First-principles data

* PdNiGaAs (Pmn21), (100) surface, 3.5 Å film: r²SCAN surface formation energy 1.05 J/m^2
* rutile (TiO2), (110) surface, 9.7 Å film: GGA-PBE (remark: doubtful: it includes the strain energy of another functional's geometry) surface formation energy 0.68 J/m^2 [experimental value: TiO2 (rutile, P42/mnm): mean surface energy = 2.2 J/m² (surface enthalpy)]
* TaNbN2 (Imm2), (100) surface, 7.3 Å film: MACE-MPA-0 (machine-learned potential) surface formation energy 2.57 J/m^2
* gallium indium nitride GaInN2 (R-3m), (11-20) surface, 9.5 Å film: PBE+D3(BJ) (remark: doubtful: it includes the strain energy of another functional's geometry) surface formation energy 1.84 J/m^2
* greenockite (CdS), (11-20) surface, 4.1 Å film: MACE-MPA-0 (machine-learned potential) surface formation energy 0.24 J/m^2
* D019 Al3Y (0001), 9.1 Å film: r²SCAN (remark: doubtful: it includes the strain energy of another functional's geometry) surface formation energy 1.36 J/m^2
* lead cadmium telluride Pb3CdTe4 (R-3m), (11-20) surface, 9.0 Å film: GGA-PBEsol surface formation energy 0.28 J/m^2
* titanium tungsten carbide TiWC2 (R-3m), (11-20) surface, 9.1 Å film: DFT-LDA surface formation energy 3.53 J/m^2
* V (311) (Im-3m), 4.1 Å film: MEAM (force field) surface formation energy 2.51 J/m^2 [experimental value: V (bcc, Im-3m): mean surface energy = 2.5 J/m²]
* intermetallic ScAuGa (11-20) (P6_3mc), 8.9 Å film: PET-OMat-S (machine-learned potential) surface formation energy 1.35 J/m^2
* molybdenum iron boride MoFe2B4 (Immm), (001) surface, 12.6 Å film: GGA-PBE surface formation energy 2.34 J/m^2
* Al2PAs (11-20) (R3m), 3.9 Å film: RPBE (remark: doubtful: it includes the strain energy of another functional's geometry) surface formation energy 0.52 J/m^2
* Hg2SSe (10-10) (P6_3mc), 3.8 Å film: DFT-LDA surface formation energy 0.36 J/m^2
* WC-type TaC (11-20), 6.0 Å film: DFT-LDA (remark: doubtful: it includes the strain energy of another functional's geometry) surface formation energy 2.95 J/m^2 [experimental value: TaC (phase not stated): mean surface energy = 1.29 J/m² (1373 K)]
* lead tungsten sulfide PbWS4 (I4_1/a), (001) surface, 7.8 Å film: PET-MAD-S 1.6 (machine-learned potential) surface formation energy 0.11 J/m^2
* niobium phosphide NbP (I4_1md), (110) surface, 8.2 Å film: GGA-PBE (remark: doubtful: it includes the strain energy of another functional's geometry) surface formation energy 2.17 J/m^2